Q: What does r²SCAN give for Ga substituting for Pt in PtPd₃Al₃Si (#146) (1 in 4)?
A: The substitutional energy is 3.24 eV.

Task: estimate the GGA-PBEsol result for Y substituting for Zr in Be₁₇Zr₂ (#166) (1 in 4).
Answer: substitutional energy 0.96 eV